Computed values

When one molybdenum atom incorporated on the titanium sublattice of Ti5Si3 at 1.1 Å below the Si/Ti-terminated (0001) face is calculated with rev-vdW-DF2 (remark: this method missed its lab check on pure metals), the substitution energy (Mo taken from solid Mo, Ti returned to solid Ti) is 0.34 eV and the segregation energy (from the like site 3.8 Å deep, negative if this site is favored) is 0.10 eV. When the CsCl-type RuSi(110) slab with one Sc-for-Si substitution 4.2 Å below its Ru/Si-terminated surface is calculated with r2SCAN+rVV10 on rescaled rev-vdW-DF2 geometries (remark: the same calculation in rev-vdW-DF2 missed its lab check on pure metals), the substitution energy (Sc taken from solid Sc, Si returned to solid Si) is -0.79 eV. We ran rev-vdW-DF2 on the Cu_Al defect in the topmost plane of the Al-terminated (100) surface of NiAl (remark: this method missed its lab check on pure metals; the clean slab may be magnetic) and found that its substitution energy (Cu taken from solid Cu, Al returned to solid Al) is 0.23 eV. When Ga in place of one Si atom 0.4 Å below the Si-terminated ZrSi2(021) surface (axes c < a < b) is calculated with rev-vdW-DF2 (remark: this method missed its lab check on pure metals), the substitution energy (Ga taken from gaseous GaH3 minus 3/2 H2, Si returned to solid Si) is -1.41 eV and the segregation energy (from the like site 5.3 Å deep, negative if this site is favored) is -0.17 eV.